DFT results

We ran r²SCAN on Na3Cr4O8 (space group C2/m) (remark: the magnetic order is undecided) and found that its magnetic moment is 0.73 μ_B/atom.
When Mn₂(NH₃)S₂ (space group P2₁/m) is calculated with r²SCAN+rVV10, the magnetic moment is 0.00 μ_B/atom.